Computed values

r2SCAN, from the elastic constants predicts that monoclinic Na2PO3 (C2/m, #12) has a longitudinal sound speed of a polycrystal of 5.42 km/s, a shear sound speed of a polycrystal of 3.08 km/s and a Debye temperature from the elastic constants of 420 K.
r2SCAN, from the elastic constants gives chalcopyrite MgGeAs2 a longitudinal sound speed of a polycrystal of 4.87 km/s, a shear sound speed of a polycrystal of 2.66 km/s and a Debye temperature from the elastic constants of 300 K.
r2SCAN, from the elastic constants gives monoclinic Ba3InN (C2/m, #12) a longitudinal sound speed of a polycrystal of 2.45 km/s, a shear sound speed of a polycrystal of 1.20 km/s and a Debye temperature from the elastic constants of 111 K.
r2SCAN, from the elastic constants predicts that LiLaF4 (I41/a) has a longitudinal sound speed of a polycrystal of 4.91 km/s, a shear sound speed of a polycrystal of 2.40 km/s and a Debye temperature from the elastic constants of 332 K.
r2SCAN, from the elastic constants gives triclinic LiGaMo2O8 (P-1, #2) a longitudinal sound speed of a polycrystal of 4.94 km/s, a shear sound speed of a polycrystal of 2.74 km/s and a Debye temperature from the elastic constants of 376 K.
r2SCAN, from the elastic constants predicts that RbAlF4 (Pmmn) has a longitudinal sound speed of a polycrystal of 5.03 km/s, a shear sound speed of a polycrystal of 3.02 km/s and a Debye temperature from the elastic constants of 410 K.
r2SCAN, from the elastic constants gives orthorhombic perovskite BiInO3 (Pna2_1, #33) a longitudinal sound speed of a polycrystal of 4.41 km/s, a shear sound speed of a polycrystal of 2.35 km/s and a Debye temperature from the elastic constants of 321 K.
r2SCAN, from the elastic constants predicts that FeB-type HfSi has a longitudinal sound speed of a polycrystal of 5.45 km/s, a shear sound speed of a polycrystal of 3.20 km/s and a Debye temperature from the elastic constants of 409 K.
r2SCAN+rVV10, from the elastic constants predicts that orthorhombic Hg2CdTe2S (Cmc2_1, #36) has a longitudinal sound speed of a polycrystal of 3.06 km/s, a shear sound speed of a polycrystal of 1.38 km/s and a Debye temperature from the elastic constants of 146 K.
r2SCAN+U, from the elastic constants predicts that orthorhombic MnVSbO6 (Pbcn, #60) has a longitudinal sound speed of a polycrystal of 6.76 km/s, a shear sound speed of a polycrystal of 3.65 km/s and a Debye temperature from the elastic constants of 541 K.
r2SCAN+rVV10, from the elastic constants gives CuZnGaTe3 (Cm) a longitudinal sound speed of a polycrystal of 3.93 km/s, a shear sound speed of a polycrystal of 2.13 km/s and a Debye temperature from the elastic constants of 233 K.
r2SCAN, from the elastic constants gives monoclinic Ba4P2O (P2_1/c, #14) a longitudinal sound speed of a polycrystal of 3.82 km/s, a shear sound speed of a polycrystal of 2.09 km/s and a Debye temperature from the elastic constants of 218 K.